Simulation summary

At the DFT-LDA level, a sheet of Sb2SeTe2 (+1.5% biaxial strain in its plane) shows an effective mass of electrons of 0.10 m_e.